* SiGe2C (P-4m2), +0.5% uniaxial strain along [100]: GFN1-xTB (tight binding) (remark: without LO-TO splitting) highest optical phonon frequency at Γ 455 1/cm
* CoPt2NiGe4 (Pm): SevenNet-l3i5 (machine-learned potential) (remark: without LO-TO splitting) highest optical phonon frequency at Γ 250 1/cm